Crystal, Space group, Case, Theory, Remark, Result
L12 Pd₃Ti, Pm3̄m, -1.5% biaxial strain in the (111) plane, HSE06 hybrid DFT, "doubtful: the average over energy may be far from the value at the Fermi level itself, and can even change the other way", density of states within about 0.2 eV of the Fermi level 0.288 states/eV per atom
monoclinic Zr₂GaS₄ (zirconium gallium sulfide), P2/m, -, HSE06 hybrid DFT, -, density of states within about 0.2 eV of the Fermi level 0.303 states/eV per atom
ScAgGa2, P4/mmm, -, rSCAN, -, density of states within about 0.2 eV of the Fermi level 0.462 states/eV per atom; mean Fermi velocity 6.949 10⁵ m/s
tetragonal intermetallic SrIn₂, P4/nmm, -, OFR2, -, density of states within about 0.2 eV of the Fermi level 0.279 states/eV per atom
rutile molybdenum dioxide, P4₂/mnm, -, MS2, -, density of states within about 0.2 eV of the Fermi level 0.175 states/eV per atom; spin polarisation near the Fermi level 99.79 %; largest spin moment on one atom 1.822 μB
trigonal Ti₃ZrB₂S₂, P3m1, -, GGA-PBEsol, -, density of states within about 0.2 eV of the Fermi level 0.516 states/eV per atom; shear modulus (Hill average) 115.3 GPa; Young's modulus (Hill average) 279.7 GPa; elastic constant C11 280.7 GPa; elastic constant C12 93.86 GPa; elastic constant C13 97.87 GPa
tetragonal SrAlN (strontium aluminum nitride), P4/nmm, -, HSE12s, -, density of states within about 0.2 eV of the Fermi level 0.152 states/eV per atom
tetragonal intermetallic Rh₄NiAu, P4/mmm, -, r2SCAN meta-GGA, -, density of states within about 0.2 eV of the Fermi level 1.516 states/eV per atom
δ-SnAu, -, "+2.4% biaxial strain in the (0001) plane, other dimensions held", r2SCAN meta-GGA, -, "density of states within about 0.2 eV of the Fermi level 0.329 states/eV per atom; mean Fermi velocity 11.84 10⁵ m/s; mean in-plane stress, positive in tension 3.987 GPa"
cubic SbRh₃, Pm3̄m, +2.4% biaxial strain in the (001) plane, DFT-LDA, -, "density of states within about 0.2 eV of the Fermi level 0.630 states/eV per atom; mean Fermi velocity 3.232 10⁵ m/s; energy relative to the unstrained cell 17.21 meV/atom; mean in-plane stress, positive in tension 7.296 GPa"
WMoPt2, P4/mmm, -, LDA (VWN), -, density of states within about 0.2 eV of the Fermi level 0.835 states/eV per atom; mean Fermi velocity 3.189 10⁵ m/s
Ta7Pt, I4/mmm, -, r2SCAN meta-GGA, -, density of states within about 0.2 eV of the Fermi level 0.675 states/eV per atom
hexagonal intermetallic Nb₂Ga, P6̄2m, on the lattice of Nb2Si, r2SCAN meta-GGA, -, density of states within about 0.2 eV of the Fermi level 0.571 states/eV per atom
hcp gold, -, -, TPSS, -, density of states within about 0.2 eV of the Fermi level 0.305 states/eV per atom; mean Fermi velocity 12.43 10⁵ m/s
tetragonal intermetallic Rh₃NiAl₄, P4/mmm, -, r2SCAN meta-GGA, -, density of states within about 0.2 eV of the Fermi level 0.363 states/eV per atom
Sn2S2SeTe, P3m1, +0.5% uniaxial strain along [1-100], r²SCAN+rVV10, -, density of states within about 0.2 eV of the Fermi level 0.186 states/eV per atom
tetragonal TaGeAs, I4mm, -, r²SCAN+SOC, -, density of states within about 0.2 eV of the Fermi level 0.377 states/eV per atom; mean Fermi velocity 7.378 10⁵ m/s
AgCu, P63/mmc, on the lattice of SnCu, HSE06 hybrid DFT, -, density of states within about 0.2 eV of the Fermi level 0.240 states/eV per atom; mean Fermi velocity 9.777 10⁵ m/s
tetragonal Zr₂GeAsTe₂, P4̄m2, -, vdW-DF3-opt1, -, density of states within about 0.2 eV of the Fermi level 0.311 states/eV per atom
NbWMo4, Cmm2, -, GGA-PBEsol, -, density of states within about 0.2 eV of the Fermi level 0.517 states/eV per atom; shear modulus (Hill average) 118.4 GPa; Young's modulus (Hill average) 309.5 GPa; Poisson's ratio (Hill average) 0.307; longitudinal speed of sound in a polycrystal 6.048 km/s; transverse speed of sound in a polycrystal 3.190 km/s
hexagonal Cu₂AsTe, P6̄m2, on the lattice of Pd2AsTe, HISS, -, density of states within about 0.2 eV of the Fermi level 0.485 states/eV per atom; mean Fermi velocity 8.181 10⁵ m/s
TiWVC3, P3m1, -1% biaxial strain in the (10-10) plane, r2SCAN meta-GGA, -, "density of states within about 0.2 eV of the Fermi level 0.452 states/eV per atom; energy relative to the unstrained cell 4.212 meV/atom; mean in-plane stress, positive in tension -6.922 GPa"
TiHfNiAu, P4mm, -, HSE06 hybrid DFT, -, density of states within about 0.2 eV of the Fermi level 0.480 states/eV per atom; mean Fermi velocity 4.267 10⁵ m/s
tetragonal MnSiAl, P4₂/mmc, -, GGA-PBEsol, -, density of states within about 0.2 eV of the Fermi level 0.504 states/eV per atom; spin polarisation near the Fermi level -1.60 %; shear modulus (Hill average) 85.16 GPa; Young's modulus (Hill average) 214.0 GPa; elastic constant C11 303.0 GPa; elastic constant C12 15.07 GPa
orthorhombic B₂NAs, Pmn2₁, on the lattice of B2NP, MS2, -, density of states within about 0.2 eV of the Fermi level 0.027 states/eV per atom
tetragonal intermetallic Sc₃Pt₂Au, P4/mmm, -, WC, -, density of states within about 0.2 eV of the Fermi level 0.651 states/eV per atom
tetragonal intermetallic HfPdCu, I4mm, -, GGA-PBEsol, -, density of states within about 0.2 eV of the Fermi level 0.397 states/eV per atom; mean Fermi velocity 4.937 10⁵ m/s; shear modulus (Hill average) 62.12 GPa; Young's modulus (Hill average) 165.9 GPa; elastic constant C11 203.6 GPa; elastic constant C12 159.3 GPa
tetragonal intermetallic Sc₃Zn₂Cd, P4/mmm, -, HSEsol, -, density of states within about 0.2 eV of the Fermi level 0.625 states/eV per atom
rhombohedral Nb₂AgC (niobium silver carbide), R3̄m, -, HSE06 hybrid DFT, -, density of states within about 0.2 eV of the Fermi level 0.378 states/eV per atom; mean Fermi velocity 5.838 10⁵ m/s
cubic Ti₆GaSi (titanium gallium silicide), Pm3̄, -, HSE06 hybrid DFT, -, density of states within about 0.2 eV of the Fermi level 1.063 states/eV per atom
tetragonal intermetallic WTaNbRu₃, P4mm, -, OFR2, -, density of states within about 0.2 eV of the Fermi level 0.838 states/eV per atom
monoclinic intermetallic Ti₅Al₂, C2/m, at 6 GPa, optB88-vdW, -, density of states within about 0.2 eV of the Fermi level 1.041 states/eV per atom